Computed values

- CeLaN2 (space group R-3m): DFT-r2SCAN K0 120 GPa
- La3NiZn3 (space group Cmcm): DFT-r2SCAN K0 52 GPa